First-principles data

VZrF6 (Fm-3m, No. 225) / PBEsol / calculated band gap: 1.03 eV
EuB2O3F2 (P63cm, No. 185) / r²SCAN / calculated band gap: 2.57 eV